First-principles data

Within RPBE, Zr-Si divacancy in Zr2Si (space group I4/mcm) (remark: the same calculation in r2SCAN missed its lab check on diffusion in compounds; its lowest form is 2 × Si vacancy plus Si on Zr's site) is found to have a saddle-point energy relative to the unreconstructed defect (along c) of 0.82 eV.